DFT results

At the rVV10 level, C10Cl4N4S4 (P21/c) shows a compression modulus of 14 GPa.